First-principles data

formula  method  remark  result
amorphous Hf56Ta34Ba10 oxide  r2SCAN+rVV10  a learned potential made the glass  mean Born charge (Ba) 2.91 e; mean Born charge (Hf) 5.03 e; mean Born charge (O) -2.44 e; mean Born charge (Ta) 5.68 e
amorphous tin indium magnesium oxide (In/(Sn+In+Mg) = 0.24, Mg/(Sn+In+Mg) = 0.18)  r2SCAN+rVV10  a learned potential made the glass  mean Born charge (In) 3.29 e; mean Born charge (Mg) 2.14 e; mean Born charge (O) -2.06 e; mean Born charge (Sn) 4.03 e
amorphous Si89B6Ca5 oxynitride with 68% N  r2SCAN+rVV10  a learned potential made the glass  mean Born charge (B) 2.05 e; mean Born charge (Ca) 2.43 e; mean Born charge (N) -2.27 e; mean Born charge (O) -1.92 e; mean Born charge (Si) 3.21 e
amorphous niobium titanium zirconium oxide (Ti/(Nb+Ti+Zr) = 0.35, Zr/(Nb+Ti+Zr) = 0.3)  r2SCAN+rVV10  a learned potential made the glass  mean Born charge (Nb) 6.11 e; mean Born charge (O) -2.57 e; mean Born charge (Ti) 5.09 e; mean Born charge (Zr) 5.54 e
amorphous Ge–Te–Se (26 at.% Ge, 22 at.% Te and 52 at.% Se)  r2SCAN+rVV10  a learned potential made the glass  mean Born charge (Ge) 2.35 e; mean Born charge (Se) -1.21 e; mean Born charge (Te) 0.09 e
amorphous Ge47Sb9Se29Te15  r2SCAN+rVV10  a learned potential made the glass  mean Born charge (Ge) 1.70 e; mean Born charge (Sb) 1.65 e; mean Born charge (Se) -2.23 e; mean Born charge (Te) -1.98 e
amorphous Si55Ca36Mg9 oxide  r2SCAN+rVV10  a learned potential made the glass  mean Born charge (Ca) 2.35 e; mean Born charge (Mg) 1.99 e; mean Born charge (O) -1.74 e; mean Born charge (Si) 3.05 e
amorphous SiAlBON (25.3 at.% Si, 9.7 at.% Al, 2.2 at.% B, 51.5 at.% O and 11.3 at.% N)  r2SCAN+rVV10  a learned potential made the glass  mean Born charge (Al) 2.72 e; mean Born charge (B) 2.10 e; mean Born charge (N) -2.01 e; mean Born charge (O) -1.73 e; mean Born charge (Si) 3.18 e
amorphous tin gallium aluminum oxide (Ga/(Sn+Ga+Al) = 0.36, Al/(Sn+Ga+Al) = 0.24)  r2SCAN+rVV10  a learned potential made the glass  mean Born charge (Al) 2.93 e; mean Born charge (Ga) 3.02 e; mean Born charge (O) -1.99 e; mean Born charge (Sn) 3.98 e
amorphous indium aluminum zinc oxide (Al/(In+Al+Zn) = 0.32, Zn/(In+Al+Zn) = 0.09)  r2SCAN+rVV10  a learned potential made the glass  mean Born charge (Al) 2.77 e; mean Born charge (In) 3.17 e; mean Born charge (O) -2.03 e; mean Born charge (Zn) 2.09 e
amorphous Si39N36C25 at 3.017 g/cm³  r2SCAN+rVV10  a learned potential made the glass  mean Born charge (C) -1.13 e; mean Born charge (N) -2.71 e; mean Born charge (Si) 3.27 e
amorphous Ge22Te78 oxide  r2SCAN+rVV10  a learned potential made the glass  mean Born charge (Ge) 3.85 e; mean Born charge (O) -2.08 e; mean Born charge (Te) 4.25 e
amorphous Ge–Sb–Se–S (10 at.% Ge, 28 at.% Sb, 52 at.% Se and 10 at.% S)  r2SCAN+rVV10  a learned potential made the glass  mean Born charge (Ge) 2.58 e; mean Born charge (S) -1.96 e; mean Born charge (Sb) 3.01 e; mean Born charge (Se) -1.77 e
amorphous Ta52Ti48 oxide  r2SCAN+rVV10  a learned potential made the glass  mean Born charge (O) -2.57 e; mean Born charge (Ta) 6.42 e; mean Born charge (Ti) 5.23 e
amorphous Al80Mg14Sr6 oxide  r2SCAN+rVV10  a learned potential made the glass  mean Born charge (Al) 2.67 e; mean Born charge (Mg) 2.04 e; mean Born charge (O) -1.84 e; mean Born charge (Sr) 2.45 e
amorphous silicon phosphorus boron aluminum oxide (P/(Si+P+B+Al) = 0.2, B/(Si+P+B+Al) = 0.09, Al/(Si+P+B+Al) = 0.07)  r2SCAN+rVV10  a learned potential made the glass  mean Born charge (Al) 2.72 e; mean Born charge (B) 2.27 e; mean Born charge (O) -1.57 e; mean Born charge (P) 3.42 e; mean Born charge (Si) 3.27 e
amorphous Ge–Si–As–Se (17 at.% Ge, 15 at.% Si, 8 at.% As and 60 at.% Se)  r2SCAN+rVV10  a learned potential made the glass  mean Born charge (As) 0.74 e; mean Born charge (Ge) 2.13 e; mean Born charge (Se) -1.28 e; mean Born charge (Si) 2.33 e
amorphous tin aluminum oxide (Al/(Sn+Al) = 0.28)  r2SCAN+rVV10  a learned potential made the glass  mean Born charge (Al) 2.96 e; mean Born charge (O) -2.03 e; mean Born charge (Sn) 4.07 e
amorphous Hf65Mg18Al17 oxide  r2SCAN+rVV10  a learned potential made the glass  mean Born charge (Al) 2.95 e; mean Born charge (Hf) 4.82 e; mean Born charge (Mg) 2.18 e; mean Born charge (O) -2.32 e
amorphous zinc tin aluminum oxide (Sn/(Zn+Sn+Al) = 0.24, Al/(Zn+Sn+Al) = 0.07)  r2SCAN+rVV10  a learned potential made the glass  mean Born charge (Al) 2.81 e; mean Born charge (O) -2.05 e; mean Born charge (Sn) 3.93 e; mean Born charge (Zn) 2.14 e
amorphous Ge–Sb–Se (13 at.% Ge, 46 at.% Sb and 41 at.% Se)  r2SCAN+rVV10  a learned potential made the glass  mean Born charge (Ge) 2.06 e; mean Born charge (Sb) 1.47 e; mean Born charge (Se) -2.32 e
amorphous Si0.514N0.486:H (30 at.% H, mass density 2.530 g cm⁻³)  r2SCAN+rVV10  a learned potential made the glass  mean Born charge (H) -0.43 e; mean Born charge (N) -2.53 e; mean Born charge (Si) 2.74 e
amorphous Si73Al27 oxynitride with 73% N  r2SCAN+rVV10  a learned potential made the glass  mean Born charge (Al) 2.82 e; mean Born charge (N) -2.38 e; mean Born charge (O) -2.03 e; mean Born charge (Si) 3.25 e
amorphous aluminum niobium tellurium oxide (Al/(Al+Nb+Te) = 0.38, Nb/(Al+Nb+Te) = 0.11)  r2SCAN+rVV10  a learned potential made the glass  mean Born charge (Al) 3.12 e; mean Born charge (Nb) 5.58 e; mean Born charge (O) -2.06 e; mean Born charge (Te) 3.96 e
amorphous Ti60Zr40 oxide  r2SCAN+rVV10  a learned potential made the glass  mean Born charge (O) -2.62 e; mean Born charge (Ti) 5.05 e; mean Born charge (Zr) 5.50 e
amorphous niobium hafnium oxide (Hf/(Nb+Hf) = 0.24)  r2SCAN+rVV10  a learned potential made the glass  mean Born charge (Hf) 5.51 e; mean Born charge (Nb) 6.04 e; mean Born charge (O) -2.48 e
amorphous Ga20Ge18S62  r2SCAN+rVV10  a learned potential made the glass  mean Born charge (Ga) 2.53 e; mean Born charge (Ge) 2.58 e; mean Born charge (S) -1.56 e
amorphous Ge–Te–S (19 at.% Ge, 44 at.% Te and 37 at.% S)  r2SCAN+rVV10  a learned potential made the glass; the alloy has partly unmixed  mean Born charge (Ge) 2.78 e; mean Born charge (S) -1.58 e; mean Born charge (Te) 0.12 e
amorphous Y47Al31Hf22 oxide  r2SCAN+rVV10  a learned potential made the glass  mean Born charge (Al) 2.78 e; mean Born charge (Hf) 4.64 e; mean Born charge (O) -2.26 e; mean Born charge (Y) 3.72 e
amorphous silicon potassium sodium oxide (K/(Si+K+Na) = 0.29, Na/(Si+K+Na) = 0.21)  r2SCAN+rVV10  a learned potential made the glass  mean Born charge (K) 1.15 e; mean Born charge (Na) 1.03 e; mean Born charge (O) -1.60 e; mean Born charge (Si) 2.90 e
amorphous silicon boron oxide (B/(Si+B) = 0.28)  r2SCAN+rVV10  a learned potential made the glass; the cells have voids  mean Born charge (B) 2.20 e; mean Born charge (O) -1.58 e; mean Born charge (Si) 3.23 e
amorphous Ge–Se–S (8 at.% Ge, 36 at.% Se and 56 at.% S)  r2SCAN+rVV10  a learned potential made the glass  mean Born charge (Ge) 2.39 e; mean Born charge (S) -0.36 e; mean Born charge (Se) 0.01 e